DFT results

We ran HSE06 on MoAl$_{5}$ (space group R$\bar{3}$c) and found that its electronic DOS in a window of about ±0.4 eV centered on the Fermi energy is 0.228 states/eV per atom and its ΔE relative to P321 is 3.12 meV/atom.